{"compound": "pyrite-type RuS2", "space_group": "Pa-3", "system": "Br substituting for S, 1 in 16", "method": "r2SCAN", "remark": "doubtful: the moment doesn't fit the electron count, so bands are partly filled on this k-mesh", "net spin moment of the cell [μB]": 0.531, "largest spin moment on one atom [μB]": 0.182}
{"compound": "Sr2RuSnO6", "space_group": "I4/m", "system": "Ga substituting for Ru, 1 in 4", "method": "PBE", "net spin moment of the cell [μB]": 7, "largest spin moment on one atom [μB]": 1.522}
{"compound": "PbB2GeO6", "space_group": "R-3", "system": "In_Pb, 1 in 4", "method": "PBE", "net spin moment of the cell [μB]": 0.998, "largest spin moment on one atom [μB]": 0.435}
{"compound": "LaYO3", "space_group": "P-3m1", "system": "Sr_La, 1 in 6", "method": "r2SCAN", "net spin moment of the cell [μB]": 1, "largest spin moment on one atom [μB]": 0.174}
{"compound": "GaAl2PAs2", "space_group": "P3m1", "system": "V_Ga^0, 24-atom cell", "method": "PBE+D3(BJ)", "remark": "doubtful: the moment doesn't fit the electron count, so bands are partly filled on this k-mesh", "net spin moment of the cell [μB]": 0.762, "largest spin moment on one atom [μB]": 0.396}
{"compound": "GeSiC2", "space_group": "P-6m2", "system": "neutral Ge vacancy, 36-atom cell", "method": "r²SCAN+rVV10", "net spin moment of the cell [μB]": 4, "largest spin moment on one atom [μB]": 0.606}
{"compound": "As2S3", "space_group": "C2/m", "system": "Sn_As (6-fold site), 1 in 12", "method": "r²SCAN0", "remark": "doubtful", "net spin moment of the cell [μB]": 0.000, "largest spin moment on one atom [μB]": 0.000}
{"compound": "In2GaSbAs2", "space_group": "P3m1", "system": "V_Sb^0 (next to 3 Ga and 1 In), 36-atom cell", "method": "r²SCAN+rVV10", "remark": "doubtful", "net spin moment of the cell [μB]": 1}
{"compound": "BaSi6N8", "space_group": "Imm2", "system": "C_N (site 1 of 3), 12.5% C", "method": "PBEsol+D3", "net spin moment of the cell [μB]": 0.980, "largest spin moment on one atom [μB]": 0.177}
{"compound": "In3AlN4", "space_group": "P3m1", "system": "C substituting for N (site 3 of 4), 25% C", "method": "RPBE+D3", "remark": "doubtful", "net spin moment of the cell [μB]": 0.210, "largest spin moment on one atom [μB]": 0.063}
{"compound": "Ag2ZnSnS4", "space_group": "Pmn21", "system": "As substituting for S (site 1 of 3), 1 in 16", "method": "r²SCAN+rVV10", "net spin moment of the cell [μB]": 1, "largest spin moment on one atom [μB]": 0.226}
{"compound": "B-Ta2O5", "system": "N_O (site 1 of 3), 5% N", "method": "r2SCAN", "net spin moment of the cell [μB]": 1, "largest spin moment on one atom [μB]": 0.543}
{"compound": "W3MoS8", "space_group": "P-6m2", "system": "Bi_S (site 1 of 4), 1 in 24", "method": "r2SCAN", "remark": "doubtful", "net spin moment of the cell [μB]": 0.981}
{"compound": "ZrHfO4", "space_group": "I-4m2", "system": "V_Zr^0, 30-atom cell", "method": "LDA", "net spin moment of the cell [μB]": 4, "largest spin moment on one atom [μB]": 0.585}
{"compound": "Na2Sr2CS", "space_group": "P-6", "system": "Br_S (site 2 of 3), 1 in 6", "method": "HSE06", "remark": "doubtful", "net spin moment of the cell [μB]": 0.000, "largest spin moment on one atom [μB]": 0.000}
{"compound": "ZrSnSe4", "space_group": "P-3m1", "system": "neutral Se vacancy (site 2 of 4), 36-atom cell", "method": "PBE+D3(BJ)", "remark": "doubtful: the moment doesn't fit the electron count, so bands are partly filled on this k-mesh", "net spin moment of the cell [μB]": 0.996, "largest spin moment on one atom [μB]": 0.191}
{"compound": "M'-type YTaO4", "system": "N_O (4-fold site), 6.25% N", "method": "PBEsol", "net spin moment of the cell [μB]": 0.999, "largest spin moment on one atom [μB]": 0.420}
{"compound": "GeCrTe3", "space_group": "R-3", "system": "V_Cr^0, 30-atom cell", "method": "rev-vdW-DF2", "remark": "doubtful: the moment doesn't fit the electron count, so bands are partly filled on this k-mesh", "net spin moment of the cell [μB]": 13.78, "largest spin moment on one atom [μB]": 3.021}
{"compound": "Mo2SeTe3", "space_group": "P3m1", "system": "V_Te^0 (site 1 of 3), 24-atom cell", "method": "LDA", "remark": "doubtful", "net spin moment of the cell [μB]": 0.111, "largest spin moment on one atom [μB]": 0.043}
{"compound": "CaHfO2F2", "space_group": "R3m", "system": "V_F^0 (7-fold site), 24-atom cell", "method": "PBEsol", "remark": "doubtful", "net spin moment of the cell [μB]": 0.123, "largest spin moment on one atom [μB]": 0.019}
{"compound": "TiSn2Se6", "space_group": "P-3m1", "system": "In_Sn, 12.5% In", "method": "r²SCAN+D3(BJ)", "remark": "doubtful: the moment doesn't fit the electron count, so bands are partly filled on this k-mesh", "net spin moment of the cell [μB]": 0.778, "largest spin moment on one atom [μB]": 0.100}
{"compound": "W3MoSe4Te4", "space_group": "Cm", "system": "Se_i^0, 24-atom cell", "method": "PBE+D3(BJ)", "remark": "doubtful: the moment doesn't fit the electron count, so bands are partly filled on this k-mesh", "net spin moment of the cell [μB]": 0.573, "largest spin moment on one atom [μB]": 0.119}
{"compound": "GeSi2N4", "space_group": "Pm", "system": "C_N (site 4 of 8), 6.25% C", "method": "PBEsol", "net spin moment of the cell [μB]": 1, "largest spin moment on one atom [μB]": 0.370}
{"compound": "double perovskite Cs2AgInBr6", "system": "V_In^0, 40-atom cell", "method": "r2SCAN", "remark": "doubtful: the moment doesn't fit the electron count, so bands are partly filled on this k-mesh", "net spin moment of the cell [μB]": 1.75, "largest spin moment on one atom [μB]": 0.168}
{"compound": "Li5Cl3Br2", "space_group": "R-3m", "system": "S_Br, 1 in 8", "method": "RPBE", "remark": "doubtful: the moment doesn't fit the electron count, so bands are partly filled on this k-mesh", "net spin moment of the cell [μB]": 0.783, "largest spin moment on one atom [μB]": 0.342}
{"compound": "alpha-KHF2", "space_group": "I4/mcm", "system": "O_F, 1 in 16", "method": "vdW-DF", "net spin moment of the cell [μB]": 1, "largest spin moment on one atom [μB]": 0.876}
{"compound": "Hf2S3Se", "space_group": "P3m1", "system": "Sb_S (site 1 of 3), 1 in 12", "method": "PBE+D3(BJ)", "remark": "doubtful", "net spin moment of the cell [μB]": 0.444, "largest spin moment on one atom [μB]": 0.094}
{"compound": "GeSi5N8", "space_group": "I-4", "system": "O_N (next to 1 Ge and 2 Si), 1 in 16", "method": "r2SCAN", "net spin moment of the cell [μB]": 1, "largest spin moment on one atom [μB]": 0.363}
{"compound": "Al3GaO6", "space_group": "R3", "system": "Cd_Al (site 3 of 3), 1 in 12", "method": "PBEsol", "net spin moment of the cell [μB]": 1, "largest spin moment on one atom [μB]": 0.094}
{"compound": "ThCr2B6", "space_group": "Immm", "system": "F_B (site 2 of 2), 16.7% F", "method": "HSE06", "net spin moment of the cell [μB]": 3.378}
{"compound": "InGa2N3", "space_group": "P3m1", "system": "neutral In vacancy (site 1 of 2), 36-atom cell", "method": "r2SCAN", "net spin moment of the cell [μB]": 2.93, "largest spin moment on one atom [μB]": 0.326}
{"compound": "Mg2GeHfO6", "space_group": "R3", "system": "V_Mg^0 (site 2 of 2), 40-atom cell", "method": "LDA", "net spin moment of the cell [μB]": 2, "largest spin moment on one atom [μB]": 0.247}